DFT results

Calculations on a Cu atom occupying a Ni lattice site (Cu<sub>Ni</sub>) in Al<sub>3</sub>Ni<sub>2</sub>Sc [P6<sub>3</sub>/mmc] (1 out of 16) with HSE06 (remark: doubtful: it includes the strain energy of another functional's geometry) yield an energy of substitution of 1.0 eV.